Formula, Case, Theory, Remark, Magnitude of the vacuum-level difference across a freestanding α-In2Se3-type In2S3 layer on this lattice [V], "C11 (2D, monolayer) [N/m]", "C12 (2D, monolayer) [N/m]"
"bilayer In2S3 in the α-In2Se3 structure, fourfold sides pointing away from the interface, on the sliding path from AbBcA BaCcB to AbBcA CbAaC stacking", "εxx = εyy = -2%, atomic planes listed from the bottom, A/B/C for anions and a/b/c for cations", r2SCAN+rVV10, not checked against measurements, 1.672, 96.1, 42.0